Computed values

PBE+D3(BJ) gives 3R-MoSSe a volume of 18.3 Å³ per atom.
TPSS gives BiSb (bismuth antimonide) (space group Fm3̄m, no. 225) (remark: doubtful) a density of states within about 0.2 eV of the Fermi energy of 0.162 states/eV per atom.